First-principles data

Compound & Space group & Case & Theory & Remark & Result \\
\hline
Ag3Cu3Sn2 & Pm & +2% uniaxial strain along [100] & PBE & doubtful: the k-mesh, or the interpolation on it, may be too coarse & density of states N(E) averaged over approximately E$_{F}$ ± 0.2 eV 0.268 states/eV per atom \\
orthorhombic Hf-W compound Hf$_{2}$W & #69 & - & PBEsol & - & atomic volume 19.1 Å³ per atom \\